DFT results

compound; system; method; remark; ⁹¹Zr hyperfine interaction tensor eigenvalue closest to zero [MHz]; A(⁹¹Zr) principal value (middle in magnitude) [MHz]; ⁹¹Zr hyperfine interaction tensor eigenvalue of greatest magnitude [MHz]
m-O2Zr; pair made of N substituting for O and Mg substituting for Zr, charge +2, spin 1/2, on the O site with 3 Zr at a mean 2.09 Å, about C1 symmetry, nucleus: Zr with 7 O at 2.04 to 2.47 Å, 3.54 Å from the atom with the most spin; HSE06; "the isotropic part is numerically unsure by about 3 MHz; the isotropic part lacks core polarization"; -3.52; -3.56; -6.42